Calculated properties

According to HSE06 on r2SCAN geometries, a Ga atom (bonded to 5 O; 3.25 Å from the defect) at interstitial H (charge -1; as H on metal; nearest metals In at 1.9 Å, In at 2.0 Å, Ga at 3.0 Å, Ga at 3.2 Å and In at 3.4 Å) in amorphous InGaZnO_x (In/Ga/Zn molar ratio 2/3/1) (remark: such values missed their lab check; a learned potential made the glass; the structure isn't a minimum in HSE06; usually not the lowest form at this charge) has a ⁷¹Ga quadrupole coupling constant (C_Q) of -13.8 MHz.
According to LAK on r2SCAN geometries, a Ga atom (bonded to 5 O; 3.53 Å from the defect) at an O vacancy holding one H (charge -1; as H on metal; the missing O was bonded to 2 In and 1 Ga; nearest metals Ga at 1.8 Å, In at 2.0 Å, In at 2.4 Å, In at 3.4 Å and In at 3.5 Å) in amorphous In-Ga mixed oxide with a molar In-to-Ga ratio of 2:1 (remark: such values missed their lab check; a learned potential made the glass; it may ionize in a larger cell; metals trap two of the electrons, and in HSE06 such forms are almost never as stable as charge +1; includes a lasting rearrangement of the glass) has a ⁷¹Ga quadrupole coupling constant (C_Q) of 16.6 MHz.
At the DFT-r2SCAN level, a Ga atom (bonded to 4 O; 2.39 Å from the defect) at interstitial H (charge +1; as a hydroxyl; nearest metals Ga at 2.4 Å, Ga at 2.5 Å, Ga at 2.6 Å, Zn at 2.9 Å and Zn at 3.1 Å) in amorphous Ga-Zn mixed oxide with a molar Ga-to-Zn ratio of 1:1 (remark: such values missed their lab check; a learned potential made the glass; includes a lasting rearrangement of the glass) shows a ⁷¹Ga quadrupole coupling constant (C_Q) of -25.7 MHz and an electric field gradient asymmetry parameter of 0.39.
At the DFT-r2SCAN level, a Ga atom (bonded to 4 O and 1 H; to 5 O without the defect; 1.92 Å from the defect) at an O vacancy holding two H (charge 0; as two H on metals; the missing O was bonded to 2 In and 2 Ga; nearest metals Ga at 2.2 Å, Ga at 2.2 Å, In at 2.3 Å, In at 2.8 Å and In at 3.4 Å) in amorphous In-Ga mixed oxide with a molar In-to-Ga ratio of 1:1 (remark: such values missed their lab check; a learned potential made the glass) shows a ⁷¹Ga quadrupole coupling constant (C_Q) of 17.0 MHz and an electric field gradient asymmetry parameter of 0.76.
According to LAK on r2SCAN geometries, a Ga atom (bonded to 5 O; 3.92 Å from the defect) at an O vacancy (charge 0; the missing O was bonded to 2 Ga; nearest metals Ga at 1.7 Å, Ga at 1.7 Å, Zn at 2.7 Å, Ga at 2.9 Å and Zn at 3.1 Å) in amorphous InGaZnO_x (In/Ga/Zn molar ratio 1/4/1) (remark: such values missed their lab check; a learned potential made the glass; the sign means little, as η is near 1) has a ⁷¹Ga quadrupole coupling constant (C_Q) of 18.9 MHz.
At the LAK on r2SCAN geometries level, a Ga atom (bonded to 5 O; 3.56 Å from the defect) at an O vacancy holding one H (charge -1; as H on metal; the missing O was bonded to 2 In and 1 Zn; nearest metals In at 1.8 Å, In at 1.9 Å, Zn at 2.2 Å, Ga at 2.8 Å and Ga at 3.0 Å) in InGaZnO4 with an amorphous structure (remark: such values missed their lab check; a learned potential made the glass; the structure isn't a minimum in HSE06; it may ionize in a larger cell; metals trap two of the electrons, and in HSE06 such forms are almost never as stable as charge +1) shows a ⁷¹Ga quadrupole coupling constant (C_Q) of 13.9 MHz.
At the LAK on r2SCAN geometries level, a Ga atom (bonded to 4 O at 1.78 to 1.87 Å) in amorphous Ga-Zn oxide (Ga:Zn = 2:1) (defect-free, quenched sample 8) (remark: such values missed their lab check; a learned potential made the glass) shows a ⁷¹Ga quadrupole coupling constant (C_Q) of 14.7 MHz.
At the DFT-r2SCAN level, a Ga atom (bonded to 4 O; 3.16 Å from the defect) at an O vacancy (charge 0; the missing O was bonded to 1 In, 1 Ga and 1 Zn; nearest metals Ga at 1.7 Å, Zn at 1.7 Å, In at 2.9 Å, Ga at 3.1 Å and Ga at 3.2 Å) in amorphous InGaZnO_x (In/Ga/Zn molar ratio 1/2/1) (remark: such values missed their lab check; a learned potential made the glass; includes a lasting rearrangement of the glass) shows a ⁷¹Ga quadrupole coupling constant (C_Q) of -22.8 MHz and an electric field gradient asymmetry parameter of 0.23.
According to HSE06 on r2SCAN geometries, a Ga atom (bonded to 4 O; 3.44 Å from the defect) at an O vacancy holding one H (charge -1; as H on metal; the missing O was bonded to 3 Ga; nearest metals Ga at 1.5 Å, Ga at 1.8 Å, Ga at 2.2 Å, Ga at 3.3 Å and Ga at 3.4 Å) in Ga2O3 with an amorphous structure (remark: such values missed their lab check; a learned potential made the glass; metals trap two of the electrons; the sign means little, as η is near 1) has a ⁷¹Ga quadrupole coupling constant (C_Q) of -19.3 MHz.
According to LAK on r2SCAN geometries, a Ga atom (bonded to 5 O at 1.90 to 2.00 Å) in amorphous In-Ga mixed oxide with a molar In-to-Ga ratio of 1:2 (melt-quench model no. 3, without defects) (remark: such values missed their lab check; a learned potential made the glass) has a ⁷¹Ga quadrupole coupling constant (C_Q) of 13.6 MHz.
According to LAK on r2SCAN geometries, a Ga atom (bonded to 4 O; 2.93 Å from the defect) at an O vacancy (charge +2; the missing O was bonded to 2 Ga and 1 Zn; nearest metals Zn at 2.2 Å, Ga at 2.4 Å, Ga at 2.9 Å, Zn at 3.3 Å and Ga at 3.3 Å) in amorphous Ga-Zn mixed oxide with a molar Ga-to-Zn ratio of 5:1 (remark: such values missed their lab check; a learned potential made the glass; includes a lasting rearrangement of the glass) has a ⁷¹Ga quadrupole coupling constant (C_Q) of 26.0 MHz.
At the LAK on r2SCAN geometries level, a Ga atom (bonded to 4 O at 1.86 to 1.90 Å) in amorphous In-Ga mixed oxide with a molar In-to-Ga ratio of 1:5 (melt-quench model no. 7, without defects) (remark: such values missed their lab check; a learned potential made the glass) shows a ⁷¹Ga quadrupole coupling constant (C_Q) of 18.2 MHz.